r2SCAN+rVV10 predicts that the reaction Si-H + H2 → Si-H + H2 of one molecule with one Si-H bond in hydrogenated silicon-rich silicon nitride (SRN, a-SiN:H, H atomic fraction 13%) represented by Si52N56H16 (at one 1.49 Å bond picked as typical, with the attacked Si bonded to 1 H, 1 N and 2 Si, and the leaving H to 1 Si, at the transition state) (remark: the glass is a bond-switching model; other bonds change too) has a wavenumber of the imaginary mode with the remaining glass immobilised of 1307 1/cm, an interatomic distance from the attacked Si center to the leaving-group H of 1.80 Å, an interatomic distance from the attacked Si center to the attacking H of the reacting molecule of 1.60 Å, a H(attacking)–H(transferred) distance of 1.11 Å and a distance d between the departing hydrogen and the hydrogen being transferred of 1.01 Å.